clean ruthenium (0001) surface, reaction TiBr4 → TiBr3* + Br* at a full inhibitor layer of (dimethylamino)trimethylsilane (bound by SiMe3(NMe2) → SiC5H14N* + ½ H2; 1.9 per nm²), less one molecule per cell,, 1.57 nm² cell / rev-vdW-DF2//r2SCAN+rVV10 (remark: not checked against measurements; other bonds change too; the inhibitors move aside, over an unknown barrier) / energy of the adsorbed products relative to the separated reactants -3.49 eV
clean rhodium (111) surface, reaction HfCl4 → HfCl3* + Cl* at a full inhibitor layer of butanethiol (bound by BuSH → C4H9S* + ½ H2; 7.0 per nm²), less one molecule per cell,, 0.99 nm² cell, gas at 10 Pa / transition-state theory on r2SCAN+rVV10 (remark: not checked against measurements; from a constrained structure, not a true saddle; r2SCAN+rVV10's magnetism here may be an artefact; the inhibitors move aside, over an unknown barrier; the reference layer relaxed to a lower form; the top may be a constrained point on the way into the layer; with estimated vibrations) / log10(ν / s⁻¹) of the reaction out of the adsorbed state at 250 °C 12.5 / log k (base 10, k in s⁻¹) for the surface reaction from the adsorbed state at 250 °C -16.6
clean copper (111) surface, reaction [C4H9S]* + Ru(EtCp)(dmpd) → dmpd* + [C4H9S]Ru(EtCp) (Ru(EtCp)(dmpd) = (2,4-dimethylpentadienyl)(ethylcyclopentadienyl)ruthenium) at a full inhibitor layer of butanethiol (bound by BuSH → C4H9S* + ½ H2; 6.1 per nm²), 1.48 nm² cell, gas at 10 Pa / transition-state theory on r2SCAN+rVV10 (remark: not checked against measurements; a surface atom is drawn up, over an unknown barrier; an inhibitor lifts off the surface, over an unknown barrier; from a constrained structure, not a true saddle; its electronic state is in doubt; with estimated vibrations) / log10(ν / s⁻¹) of the reaction out of the adsorbed state at 250 °C 14.1 / log k (base 10, k in s⁻¹) for the surface reaction from the adsorbed state at 250 °C -36.5
HfO2 (amorphous, bare surface), reaction O-[C3H9Si]* + Hf(NMe2)4 → O-Hf(NMe2)3* + [C3H9Si]NMe2 (Hf(NMe2)4 = tetrakis(dimethylamido)hafnium) at a full inhibitor layer of (dimethylamino)trimethylsilane (bound by SiMe3(NMe2) → SiC3H9* + C2H6N*; 0.8 per nm²), 1.19 nm² cell / r2SCAN+rVV10 (remark: one patch of a glass that a learned potential made) / q_Bader of the reacting O atom at the transition state -1.45 e / q_Bader of the reacting Si atom at the transition state 2.97 e / q_Bader of the reacting Hf atom at the transition state 2.52 e / q_Bader of the reacting N atom at the transition state -1.40 e
θ-phase TaN(0001) capped by one monolayer of NH in the next N positions, reaction N-H* + MoO2Cl2 → N-MoOCl2(OH)*, 0.89 nm² cell, gas at 10 Pa / transition-state theory on rev-vdW-DF2//r2SCAN+rVV10 (remark: this method missed its lab check on sticking probabilities; crowded by its periodic images; its electronic state is in doubt; the adsorbed molecule is an ion) / Arrhenius activation energy Ea with the adsorbed state as initial state, T = 250 °C 1.00 eV / log k (base 10, k in s⁻¹) for the surface reaction from the adsorbed state at 250 °C 2.3 / log₁₀ of the forward reaction rate per surface site (s⁻¹) at 250 °C, back reaction ignored -4.0
amorphous MoO3 with an OH density of 4.1 nm⁻², as a model of native Mo oxide, reaction O-H* + Ru(tmm)(CO)3 → O-Ru(CO)3(tmm·H)* (Ru(tmm)(CO)3 = tricarbonyl(trimethylenemethane)ruthenium) at a full inhibitor layer of pyridine (bound by pyridine → C5H4N* + H*; 2.0 per nm²), 1.46 nm² cell, gas at 10 Pa / transition-state theory on HSE06-D3(BJ)//r2SCAN+rVV10 (remark: not checked against measurements; a structure isn't fully relaxed; from a constrained structure, not a true saddle; its electronic state is in doubt; one patch of a glass that a learned potential made; the product can fall back, so it assumes a further step that takes 1 s; with estimated vibrations) / log10 of net reaction events per site per second at 150 °C, disregarding competing reactions -6.8 / log10 of net reaction events per site per second at 250 °C, disregarding competing reactions -8.1 / log10 of net reaction events per site per second at 350 °C, disregarding competing reactions -8.9
a-Si2N2O with mixed termination (1.7 NH2 + 3.4 OH + 3.4 NH per nm²), reaction N-H* + Hf(OtBu)4 → N-Hf(OtBu)3* + tBuOH (Hf(OtBu)4 = tetrakis(tert-butoxo)hafnium), 1.18 nm² cell, gas at 10 Pa / transition-state theory on ωB97M-V//r2SCAN+rVV10 (remark: r2SCAN+rVV10 missed its lab check on sticking probabilities; a lower, reacted state exists; crowded by its periodic images; its edge-sharing tetrahedra may be unusually reactive; one patch of a glass that a learned potential made; the slab has a lower form; with estimated vibrations) / log10 of net reaction events per site per second at 150 °C, disregarding competing reactions 2.3 / log10 of net reaction events per site per second at 250 °C, disregarding competing reactions 0.7 / log10 of net reaction events per site per second at 350 °C, disregarding competing reactions -0.4 / log10 of net reaction events per site per second at 450 °C, disregarding competing reactions -1.1
NH2-functionalized α-cristobalite SiO2(101) (4.9 groups nm⁻²), reaction N-H* + Hf(MeCp)2Me(OMe) → N-Hf(MeCp)2(OMe)* + CH4 (Hf(MeCp)2Me(OMe) = methoxo(methyl)bis(methylcyclopentadienyl)hafnium), 1.63 nm² cell / HSE06-D3(BJ)//r2SCAN+rVV10 (remark: not checked against measurements; the slab has a lower form; the surface is metastable, as it has a lower form) / energy of the adsorbed products relative to the separated reactants -1.90 eV / reaction energy from the separated reactants to the separated products -1.65 eV / desorption energy E_des of the gas-phase product 0.25 eV